DFT results

The recoil ejection of HfF2 from the surface of fluorinated monoclinic HfO2(-111), with 18.3 F per nm², then modified (O replaced by 2 F: 2.3 per nm²) (single trajectory, recoil energy 10.04 eV, whole HfF₂ group kicked along the outward surface normal, 5 Hf–F bonds to the surface, group's Hf atom 1.52 Å below the topmost atom, 1.31 nm² cell, 0 K) was studied in r²SCAN molecular dynamics (remark: may be off, as the trajectory didn't conserve energy well), where its potential energy gained by the system at time 20.04 fs equals 1.35 eV, its potential energy gained by the system at time 38.04 fs equals 2.90 eV, its potential energy gained by the system at time 59.04 fs equals 4.01 eV, its potential energy gained by the system at time 89.04 fs equals 4.90 eV, its potential energy gained by the system at time 130.93 fs equals 4.63 eV and its potential energy gained by the system at time 177.77 fs equals 5.26 eV.